Compound & Space group & Case & Functional & Result \\
\hline
Hf2PdH2 & I4/mmm & (112) surface & r2SCAN & WF 3.33 eV \\
platinum lead boride Pt$_{6}$Pb$_{4}$B & R$\bar{3}$m, rhombohedral & - & PBE & density 14.89 g cm⁻³; energy above the convex hull of competing phases 110 meV/atom; atomisation energy per atom 4.78 eV atom⁻¹; DOS at E$_{F}$ 0.82 per eV per atom \\
Tl$_{2}$B$_{3}$N$_{3}$S & P321, trigonal & - & r2SCAN+rVV10 & volume per atom 18.1 Å3/atom \\
sodium orthothiostannate & P$\bar{4}$2$_{1}$c, tetragonal & - & r2SCAN+rVV10 & net magnetization 0.00 μB/atom \\